DFT results

| crystal | symmetry | system | functional | lattice thermal conductivity κ$_L$ of an individual 100 nm crystallite along the a axis [W/(m K)] | b-axis κ$_{ph}$ within one 100 nm crystallite [W/(m K)] | c-axis lattice thermal conductivity of a single 100 nm grain [W/(m K)] |
|---|---|---|---|---|---|---|
| Ho$_3$CeS$_6$ | P2$_1$/m, No. 11 | at T = 600 K | r2SCAN | 1.1 | 1.8 | 1.3 |